Computed values

We ran GGA-PBEsol on a (010)-oriented CrN5Zr4 surface (#71) (6.8 Å film) and found that its nearest-neighbor distance averaged over all atoms is 2.177 Å, its separation of the film's two opposite outermost atomic planes is 4.686 Å and its separation of the closest pair of atoms is 2.108 Å. We ran GGA-PBE on a (111)-oriented bcc K surface (7.6 Å film) and found that its nearest-neighbor distance averaged over all atoms is 4.442 Å, its separation of the film's two opposite outermost atomic planes is 5.885 Å and its separation of the closest pair of atoms is 4.414 Å. When a (10-10)-oriented wurtzite CdTe surface (16.2 Å film) is calculated with GGA-PBE, the nearest-neighbor distance averaged over all atoms is 2.817 Å, the separation of the film's two opposite outermost atomic planes is 13.96 Å and the separation of the closest pair of atoms is 2.731 Å. We ran GGA-PBEsol on a (001)-oriented FeB-type HfSi surface (#62) (5.2 Å film) and found that its nearest-neighbor distance averaged over all atoms is 2.544 Å, its separation of the film's two opposite outermost atomic planes is 4.242 Å and its separation of the closest pair of atoms is 2.405 Å. When a (11-20)-oriented As4Ga5P surface (#160) (8.1 Å film) is calculated with GGA-PBE, the nearest-neighbor distance averaged over all atoms is 2.435 Å, the separation of the film's two opposite outermost atomic planes is 6.645 Å and the separation of the closest pair of atoms is 2.348 Å. When a (11-20)-oriented NaS2Y surface (#166) (7.9 Å film) is calculated with r²SCAN, the nearest-neighbor distance averaged over all atoms is 2.662 Å, the separation of the film's two opposite outermost atomic planes is 6.051 Å and the separation of the closest pair of atoms is 2.592 Å. We ran GGA-PBEsol on a (11-20)-oriented Cd2S3TeZn2 surface (#156) (10.1 Å film) and found that its nearest-neighbor distance averaged over all atoms is 2.393 Å, its separation of the film's two opposite outermost atomic planes is 9.484 Å and its separation of the closest pair of atoms is 2.239 Å. When a (11-20)-oriented As2Ga3P surface (#156) (7.9 Å film) is calculated with GGA-PBEsol, the nearest-neighbor distance averaged over all atoms is 2.383 Å, the separation of the film's two opposite outermost atomic planes is 6.554 Å and the separation of the closest pair of atoms is 2.323 Å. We ran GGA-PBE on a (010)-oriented AlCu3In2O6 surface (#12) (4.8 Å film) and found that its nearest-neighbor distance averaged over all atoms is 1.892 Å, its separation of the film's two opposite outermost atomic planes is 3.062 Å and its separation of the closest pair of atoms is 1.828 Å. We ran GGA-PBE on a (110)-oriented BF4InTe surface (#216) (5.4 Å film) (remark: doubtful: the cells may differ in a second way, such as a distortion that only some of them made, so their differences needn't come from the stated change) and found that its nearest-neighbor distance averaged over all atoms is 1.769 Å, its separation of the film's two opposite outermost atomic planes is 7.947 Å and its separation of the closest pair of atoms is 1.349 Å. We ran GGA-PBEsol on a (100)-oriented GaInS2 surface (#31) (5.7 Å film) and found that its nearest-neighbor distance averaged over all atoms is 2.350 Å, its separation of the film's two opposite outermost atomic planes is 4.136 Å and its separation of the closest pair of atoms is 2.203 Å. We ran r²SCAN on the (11-20) surface of LiMoC2 (R-3m) (7.7 Å film) and found that its nearest-neighbor distance averaged over all atoms is 1.945 Å, its separation of the film's two opposite outermost atomic planes is 6.776 Å and its separation of the closest pair of atoms is 1.307 Å. When the (110) surface of fluorite-type Al2Cu (Fm-3m) (8.1 Å film) is calculated with GGA-PBEsol, the nearest-neighbor distance averaged over all atoms is 2.484 Å, the separation of the film's two opposite outermost atomic planes is 6.105 Å and the separation of the closest pair of atoms is 2.479 Å. We ran GGA-PBEsol on a (10-10)-oriented InN3Ti2 surface (#164) (5.3 Å film) and found that its nearest-neighbor distance averaged over all atoms is 1.875 Å, its separation of the film's two opposite outermost atomic planes is 5.402 Å and its separation of the closest pair of atoms is 1.789 Å. When a (111) film of Ag3In (about 10 Å thick, with Cd for the outermost Ag) is calculated with GGA-PBE, the nearest-neighbor distance averaged over all atoms is 2.986 Å, the geometric thickness (center to center of the outermost atoms) is 8.181 Å and the nearest-neighbor distance between a substituted site and the rest of the film is 3.007 Å. When a (11-20)-oriented Al2AsGaP2 surface (#156) (3.9 Å film) is calculated with GGA-PBEsol, the nearest-neighbor distance averaged over all atoms is 2.313 Å, the separation of the film's two opposite outermost atomic planes is 2.619 Å and the separation of the closest pair of atoms is 2.282 Å. We ran r²SCAN on a (11-20)-oriented SeTe4Zn5 surface (#160) (8.5 Å film) and found that its nearest-neighbor distance averaged over all atoms is 2.542 Å, its separation of the film's two opposite outermost atomic planes is 6.963 Å and its separation of the closest pair of atoms is 2.386 Å. We ran r²SCAN on the (100) surface of LaNi2P2 (I4/mmm) (5.9 Å film) and found that its nearest-neighbor distance averaged over all atoms is 2.354 Å, its separation of the film's two opposite outermost atomic planes is 4.208 Å and its separation of the closest pair of atoms is 2.149 Å. When a (001)-oriented body-centered tetragonal In surface (6.9 Å film) is calculated with GGA-PBE, the nearest-neighbor distance averaged over all atoms is 3.362 Å and the separation of the film's two opposite outermost atomic planes is 4.599 Å. We ran GGA-PBEsol on a (010)-oriented AuLiTe4 surface (#13) (13.1 Å film) and found that its nearest-neighbor distance averaged over all atoms is 2.684 Å, its separation of the film's two opposite outermost atomic planes is 12.22 Å and its separation of the closest pair of atoms is 2.660 Å. When a (110)-oriented L10 CuNi surface (10.6 Å film) is calculated with GGA-PBE, the nearest-neighbor distance averaged over all atoms is 2.480 Å, the separation of the film's two opposite outermost atomic planes is 8.884 Å and the separation of the closest pair of atoms is 2.442 Å. We ran GGA-PBEsol on a (11-20)-oriented L11 CuPt surface (8.1 Å film) and found that its nearest-neighbor distance averaged over all atoms is 2.571 Å, its separation of the film's two opposite outermost atomic planes is 6.610 Å and its separation of the closest pair of atoms is 2.547 Å. We ran GGA-PBE on a (110)-oriented Ge2HfSi2Ti surface (#22) (6.5 Å film) and found that its nearest-neighbor distance averaged over all atoms is 2.509 Å, its separation of the film's two opposite outermost atomic planes is 6.175 Å and its separation of the closest pair of atoms is 2.435 Å. We ran GGA-PBEsol on a (11-20) film of HfWC (about 8 Å thick, with Ta for the outermost Hf) and found that its nearest-neighbor distance averaged over all atoms is 2.100 Å, its geometric thickness (center to center of the outermost atoms) is 6.141 Å and its nearest-neighbor distance between a substituted site and the rest of the film is 2.096 Å.